amorphous Si$_3$N$_4$ with surface densities of 4.3 NH$_2$ and 4.3 NH per nm², reaction [C2H3O2]* + Hf(NMe2)4 → NMe2* + [C2H3O2]Hf(NMe2)3 (Hf(NMe2)4 = tetrakis(dimethylamido)hafnium) at a full inhibitor layer of acetic acid (bound by AcOH + NH2* → C2H3O2* + NH3; 4.3 per nm²), 1.16 nm² supercell by r²SCAN+rVV10 (remark: not checked against measurements; its edge-sharing tetrahedra may be unusually reactive; one patch of a glass that a learned potential made; the slab has a lower form) → ΔE$_{rxn}$ (separated reactants → adsorbed products) -1.39 eV, ΔE$_r$ for non-interacting reactants going to non-interacting products -0.65 eV
the reaction Ni(tmeda)Cl2* → Ni(tmeda)Cl* + Cl* on Ni-terminated δ-Ni2Si(100) (axes b < a < c), tmeda: tetramethylethylenediamine by optB88-vdW//rev-vdW-DF2 (remark: this method puts whole depositions too far uphill) → reaction energy relative to isolated adsorbed species, without coadsorbate interactions -1.18 eV
Zn(C$_2$H$_5$)/Rh(111) by rev-vdW-DF2 → net Bader charge of the adsorbate 0.30 e, ΔΦ$_{ads}$ at an area of 1.01 nm² per adsorbate -0.30 eV, highest harmonic wavenumber of the adsorbate 3008 1/cm
gaseous Si(CH2SiMe3)(OMe)3⁺, doublet, in loosely held pieces, cation of: trimethoxy(trimethylsilylmethyl)silane by ωB97X-D3(BJ) → Hirshfeld (stockholder) charge of the central Si 0.57 e, Hirshfeld spin population on the central Si atom 0.01